DFT results

- chalcopyrite silver indium telluride: N12-SX theoretical band gap 0.89 eV [observed: band gap 1.0 eV]
- trigonal O6Se2Zr (P-3m1), -3% isotropic strain within the (0001) plane: DSH theoretical band gap 6.66 eV
- hexagonal Ga2O6SiZn (P-6m2), at a pressure of 2 GPa: LDA theoretical band gap 0.00 eV
- Ag4Au5Zn (P2/m), +0.5% uniaxial strain along [100]: HSE06 theoretical band gap 0.00 eV
- orthorhombic NbNiSi (Imm2): BEEF-vdW theoretical band gap 0.00 eV
- tetragonal FeGaHfPd (I-4m2): PBEsol+DMFT theoretical band gap 0.00 eV
- trigonal F6MoPb (P312), uniaxially strained by -1.5% along [0001]: r²SCAN theoretical band gap 0.39 eV
- orthorhombic Ag3NaS2Se2Zr (Cmm2): r2SCAN+SOC theoretical band gap 1.60 eV
- C2H8N2 (P21/c), at 4 GPa: r2SCAN+D4 theoretical band gap 5.20 eV
- monoclinic Ga3InO6 (Cm): HSE06 theoretical band gap 3.29 eV [observed: (In0.25Ga0.75)2O3 (alloy): band gap 4.55 eV (film)]
- sphalerite (zinc sulphide): HSE06 theoretical band gap 3.30 eV [observed: band gap 3.66 eV (zincblende, 300 K, direct)]
- orthorhombic BiNbTi2Zr4 (Amm2): HSE12s theoretical band gap 0.00 eV
- ErCoC (P42/mmc), -0.8% uniaxial strain along [100]: PBEsol+DMFT (remark: 4f levels left out) theoretical band gap 0.00 eV
- orthorhombic Ag2SSe2Sn (Cmc2_1), [010], [100] shear strain component = +1.12%: HSE06 theoretical band gap 0.92 eV
- Zn6S3Se2Te (R3m): r²SCAN theoretical band gap 0.77 eV
- tetragonal N2TeU2 (I4/mmm): HSE06 (remark: doubtful) theoretical band gap 0.45 eV